CaYSe2 (P4/mmm), S substituting for Se (next to 4 Ca and 2 Y), 12.5% S / HSE06 / DOS within ~0.4 eV of EF: 0.276 states/eV per atom
LiBa2RuO6 (Fm-3m), (110) face, 8.5 Å film / optB88-vdW / magnetic moment per atom: 0.09 μB per atom
SrPtAl2Si (I4mm), neutral Pt-on-Al antisite defect, 25-atom cell, from the pure elements / SG4 / defect formation energy: -0.10 eV
CuC4N2H4Cl2, Hg on the Cu site in a sheet, 1 in 4 / SCAN+rVV10 / net spin magnetic moment per cell: 3 μ_B / maximum site-projected spin moment: 0.624 μ_B
Ti3CuAg2S8 (R-3m) / r2SCAN / formation energy: -1.02 eV per atom
Rb2MgZn2Se4 (C2/m), (010) surface, 6.0 Å film / PBEsol / electron affinity χ: 2.98 eV
EuZn2Sb2 (P-3m1), under -2% of biaxial strain in the (0001) plane (on the ordered crystal's own axes) / HISS / DOS within ~0.4 eV of EF: 0.025 states/eV per atom / spin polarisation in the vicinity of the Fermi level: 63.86 % / maximum site-projected spin moment: 6.938 μ_B
Ga2SiO5 (Cmcm) / PBEsol / static k value: 26.1
Ru2NiCuAl4 (I4mm) / r2SCAN+rVV10 / DOS within ~0.2 eV of EF: 0.334 states/eV per atom
Ta4Au, film with its surfaces parallel to the (001) planes, about 11 Å thick ({110} on the underlying cubic axes), with Nb for the outermost Ta / mBEEF / DOS within ~0.2 eV of EF: 0.827 states/eV per atom
ZnP2 (Pna21), (010) face, 5.1 Å film / r2SCAN+D3(BJ) / E_vac − EF: 4.99 eV
Nb8NiPt3 (I4mm) / r2SCAN / shear sound speed (polycrystalline): 2.285 km s⁻¹ / Debye temperature from elastic constants: 299.2 K
Ti2MoSeTe5 (Cm) / rVV10 / DOS within ~0.4 eV of EF: 0.825 states/eV per atom
epsilon-GaSe, Mg on the Ga site (site 1 of 2), 1 in 16 / r2SCAN+D3(BJ) / length of lattice vector a: 3.787 angstrom / lattice constant c: 15.75 angstrom / avg. dopant–NN distance (4 neighbors): 2.526 angstrom / ΔV/V (per-atom volumes): -0.419 %
B2 TiRu, Cu on the Ti site, 1 in 16 / r2SCAN+rVV10 / DOS within ~0.4 eV of EF: 0.346 states/eV per atom
K4Si2As3P (Cm) / r2SCAN / average distance d_avg from P to the 2 nearest atoms: 2.266 angstrom / average distance d_avg from As to the 2 nearest atoms: 2.383 angstrom